DFT results

| Formula | Symmetry | Theory | L* | a* value | CIELAB b* | C* |
|---|---|---|---|---|---|---|
| Nb2Ni12P7 | P-6 | DFT (r2SCAN) | 75 | 3 | 3 | 4 |
| CaNb2Ga4 | I4/mmm | DFT (r2SCAN) | 74 | -2 | 3 | 4 |